{"formula": "In4Hf3O12", "sg": "P-1", "xc": "HSE06", "atomic volume [Å³/atom]": 12}
{"formula": "Sr₁₉SiO₂₀", "sg": "P2₁, monoclinic", "xc": "r²SCAN", "total magnetic moment per atom [μ_B/atom]": 0.0}
{"formula": "delafossite CuRhO₂", "xc": "r²SCAN+U", "B_0 [GPa]": 180}
{"formula": "SrCu₂O₂", "sg": "I4₁/amd, tetragonal", "xc": "optB86b-vdW", "formation energy from the elements [eV/atom]": -1.5}
{"formula": "Mg₃CoO₄", "sg": "Pm3̄m, cubic", "xc": "r²SCAN+U+rVV10", "max. atomic moment [μB]": 2.56, "volume magnetization μ_0M [T]": 0.00, "ferromagnetic stabilization energy relative to the lowest competing magnetic order [meV per magnetic atom]": -93}
{"formula": "Rb₃Bi₂(PO₄)₃", "sg": "C2/c, monoclinic", "xc": "r²SCAN", "self-trapped electron level depth [eV]": 3.14, "electron self-trapping energy [eV]": 1.36, "self-trapping energy of a metal- or metalloid-centered electron polaron [eV]": 1.36}
{"formula": "K₂FeAlO₄(110) surface", "sg": "C222₁, orthorhombic", "xc": "r²SCAN+U", "surface energy γ [J/m²]": 1.0}
{"formula": "BaPd5", "sg": "P6/mmm", "case": "neutral Pd vacancy", "xc": "r²SCAN with the RPA's correction", "RPA-corrected palladium vacancy formation energy [eV]": 0.86}
{"formula": "Rb₄MgO₃", "sg": "P1̄, triclinic", "xc": "HSE06", "calculated band-gap energy [eV]": 3.6}
{"formula": "Ti2ReBe", "sg": "Pmma", "xc": "PBEsol", "shear modulus μ [GPa]": 83, "E [GPa]": 213}
{"formula": "CoTi₇O₁₆", "sg": "P2₁/m, monoclinic", "xc": "r²SCAN", "B_0 [GPa]": 193}
{"formula": "α-V₃S", "xc": "r²SCAN", "formation energy from the elements [eV/atom]": -0.6}
{"formula": "Zn₂VReO₈", "sg": "C2, monoclinic", "xc": "r²SCAN", "formation energy from the elements [eV/atom]": -1.9}
{"formula": "Re12B18H", "sg": "P31m", "case": "no spin", "xc": "r²SCAN", "D_calc [g cm⁻³]": 13.80, "cohesion energy [eV/atom]": 6.96, "D(E_F) [per eV per atom]": 0.273}
{"formula": "Mg₄NiV₃P₁₆O₄₈", "sg": "P1̄, triclinic", "xc": "r²SCAN+U", "remark": "the magnetic order is undecided", "total magnetic moment per atom [μ_B/atom]": 0.1}
{"formula": "pyrochlore Tl₂Mn₂O₇", "xc": "r²SCAN", "formation energy from the elements [eV/atom]": -1.5}